First-principles data

PBE predicts that the Tm-Au-In compound TmAuIn (P-62m, No. 189) (remark: 4f levels left out) has a calculated E<sub>g</sub> of 0.00 eV. r2SCAN+U gives Ca2MnWO6 (calcium manganese tungsten oxide) (No. 146) a calculated E<sub>g</sub> of 2.53 eV.